{"formula": "SrRhPuO6", "sg": "P-31c", "xc": "r2SCAN+U", "absolute value of the spin moment μ_S at the Pu site (SOC included) [Bohr magnetons]": 1.32}
{"formula": "RbTlCuBr4", "sg": "P-1", "xc": "r2SCAN+rVV10", "absolute value of the spin moment μ_S at the Cu site (SOC included) [Bohr magnetons]": 0.45}
{"formula": "BaMnNpO5", "sg": "C2/c", "xc": "r2SCAN+U", "absolute value of the spin moment μ_S at the Mn site (SOC included) [Bohr magnetons]": 3.96, "absolute value of the spin moment μ_S at the Np site (SOC included) [Bohr magnetons]": 1.09, "total spin mag. moment incl. SO coupling [μB per formula unit]": 5.94}
{"formula": "SnMoF5", "sg": "C2/c", "xc": "r2SCAN+U", "absolute value of the spin moment μ_S at the Mo site (SOC included) [Bohr magnetons]": 1.74}
{"formula": "TlRuTeO6", "sg": "P312", "xc": "r²SCAN", "absolute value of the spin moment μ_S at the Ru site (SOC included) [Bohr magnetons]": 1.49}
{"formula": "Fe3Am(BO3)4", "sg": "C2", "xc": "r2SCAN+U", "absolute value of the spin moment μ_S at the Fe site (SOC included) [Bohr magnetons]": 4.01, "absolute value of the spin moment μ_S at the Am site (SOC included) [Bohr magnetons]": 5.25}
{"formula": "WFe2", "sg": "P6_3/mmc", "xc": "r²SCAN", "absolute value of the spin moment μ_S at the Fe site (SOC included) [Bohr magnetons]": 2.63, "total spin mag. moment incl. SO coupling [μB per formula unit]": 5.20}
{"formula": "RbMgUBr6", "sg": "P-31c", "xc": "r2SCAN+U", "absolute value of the spin moment μ_S at the U site (SOC included) [Bohr magnetons]": 2.68, "total spin mag. moment incl. SO coupling [μB per formula unit]": 2.90}
{"formula": "KNaPuF6", "sg": "P-31c", "xc": "r2SCAN+U", "absolute value of the spin moment μ_S at the Pu site (SOC included) [Bohr magnetons]": 3.36, "total spin mag. moment incl. SO coupling [μB per formula unit]": 3.86}
{"formula": "TaWO6", "sg": "Fm-3m", "xc": "r²SCAN", "absolute value of the spin moment μ_S at the O site (SOC included) [Bohr magnetons]": 0.18, "total spin mag. moment incl. SO coupling [μB per formula unit]": 1.00}
{"formula": "Sr2NpHfS6", "sg": "P2_1/c", "xc": "r²SCAN", "absolute value of the spin moment μ_S at the Np site (SOC included) [Bohr magnetons]": 2.76}
{"formula": "NbVPt14", "sg": "P4/mmm", "xc": "r²SCAN", "absolute value of the spin moment μ_S at the V site (SOC included) [Bohr magnetons]": 1.40}
{"formula": "CmBr3", "sg": "Cmcm", "xc": "r2SCAN+rVV10", "size of the spin moment μ_S per curium atom with spin-orbit interaction included [Bohr magnetons]": 6.60}
{"formula": "CeNp3O8", "sg": "Cmmm", "xc": "r2SCAN+U", "absolute value of the spin moment μ_S at the Np site (SOC included) [Bohr magnetons]": 2.54, "total spin mag. moment incl. SO coupling [μB per formula unit]": 8.61}
{"formula": "Cu2AuF8", "sg": "C2/m", "xc": "r2SCAN+U+rVV10", "absolute value of the spin moment μ_S at the Cu site (SOC included) [Bohr magnetons]": 0.57, "total spin mag. moment incl. SO coupling [μB per formula unit]": 1.05}
{"formula": "NpTi2O6", "sg": "C2/m", "xc": "r²SCAN", "absolute value of the spin moment μ_S at the Np site (SOC included) [Bohr magnetons]": 2.47}